Simulation summary

LuORbS (R3m)
functional: DFT (PBEsol)
calculated minimum direct band gap: 1.893 eV

ordered Sn₀.₅Ge₀.₅O₂ (I4₁md)
functional: DFT (LDA)
mixing energy relative to SnO₂ and GeO₂ in the P42/mnm structure: 46.28 meV per atom

AlAs₃In₂ (112̄0) (P3m1), 4.2 Å thick film
functional: HSE06@PBE
ionization energy: 5.6 eV

ordered Hf₀.₅Zr₀.₅O₂ (001) (P2₁/c), 10.7 Å thick film
functional: DFT (PBE)
calculated E_gap: 3.6 eV

NbSe2 (P63/mmc), neutral Se vacancy, 24-atom cell
functional: PBE+D3(BJ)
remark: doubtful
electronic DOS in a window of about ±0.4 eV centered on the Fermi energy: 0.562 states/eV per atom

GaGeLi (112̄0) (P6₃mc), 8.4 Å thick film
functional: DFT (LDA)
remark: doubtful: it includes the strain energy of another functional's geometry
surface energy γ: 0.9 J/m^2

MoN₂Ti (112̄0) (P6₃/mmc), 5.7 Å thick film
functional: DFT (PBE)
surface energy γ: 2.2 J/m^2

C₂SiTi (P6₃mc)
functional: DFT (PBEsol)
E_f: -0.1 eV atom⁻¹

Ge₃Si₂Sn (100) (I4̄m2), 8.1 Å slab, dangling bonds saturated with H
functional: PET-OMAD-S (machine-learned potential)
surface energy γ relative to the bulk crystal and gas-phase H₂: 0.254 J/m^2

Mg2ZnO3 (Immm), (001) surface, 4.5 Å film
functional: DFT (r2SCAN)
EA: 3.2 eV

Mg2ZnCd3O6 (Cm)
functional: LAK
remark: doubtful: it includes the strain energy of another functional's geometry
E_f: -1.9 eV atom⁻¹

HfS₂SnTe₂ (P3m1), -0.5% biaxial strain in the (0001) plane
functional: PBE+D3(BJ)
length of lattice vector a: 3.774 Å
unit-cell parameter c: 12.71 Å

Ge₂Si₂TiV (F222), neutral Ge-on-Ti antisite defect (Ge_Ti), 36 atoms/cell
functional: DFT (r2SCAN)
avg. 1NN radial relaxation around the defect (+ outward, − inward): 0.069 Å
greatest distance moved by any host atom: 0.128 Å

AuCd (112̄0) (P6̄m2), 7.6 Å thick film
functional: DFT (PBEsol)
vacuum work function: 4.5 eV

Cd4Te3Se (P-43m)
functional: bond-order (force field)
mixing energy relative to CdTe and CdSe in the F4̄3m structure: 9.449 meV per atom

CuAuSn, (001) film, about 13 Å thick ({001} on the underlying tetragonal axes)
functional: DFT (r2SCAN)
vacuum work function: 4.6 eV

Re (rhenium) (P6₃/mmc), (0001) slab, 11.2 Å thick film
functional: DFT (PBE)
surface energy γ: 2.8 J/m^2

GaIn₂N₆Sc₃ (C2/m)
functional: DFT (r2SCAN)
cell volume per atom: 12 Å³/atom

PtS₂SeSnTe, 2D sheet
functional: DFT (LDA)
E_f: -0.3 eV atom⁻¹

high-temperature tetragonal niobyl phosphate, neutral missing Nb atom (VNb), 28 atoms/cell
functional: DFT (PBE)
calculated max. energy gap near EF: 2.264 eV
calculated occupied-unoccupied gap: 0.000 eV

ordered In₀.₅Ga₀.₂₅Al₀.₂₅P (010) (Cm), 10.0 Å thick film
functional: r²SCAN+D4
calculated E_gap: 1.4 eV
experiment: bulk In0.5Ga0.25Al0.25P (alloy, F-43m): band gap 2.25 eV (disordered alloy, at direct-indirect crossover composition)

Y3BiO4Cl4, sheet
functional: DFT (PBE)
remark: doubtful
ionization energy: 6.6 eV

Pd (palladium) (Fm3̄m), (110) slab, 5.5 Å thick film
functional: DFT (LDA)
remark: doubtful: the average over energy may be far from the value at the Fermi level itself, and can even change the other way
electronic DOS in a window of about ±0.2 eV centered on the Fermi energy: 2.226 states/eV per atom

ordered Na₀.₇₅Li₁.₂₅Se (P4̄3m)
functional: PBE+D3
average electronic part of the relative permittivity: 4.126
static refractive index n(0) averaged over directions: 2.031
optical anisotropy Δn (ne − no): 0.000